m-HfO2, complex of Hf-site Ca and O-site C, charge -1, spin 1/2, on the O site with 3 Hf at a mean 2.08 Å, about C1 symmetry, nucleus: Hf with 7 O at 2.04 to 2.23 Å, 3.11 Å from the atom with the most spin by DD-PBE0 on HSE06 geometries (remark: the isotropic part lacks core polarization) => ¹⁷⁷Hf Fermi contact hyperfine interaction 25.2 MHz, ¹⁷⁷Hf anisotropic hyperfine parameter b (A∥ = a + 2b) 1.75 MHz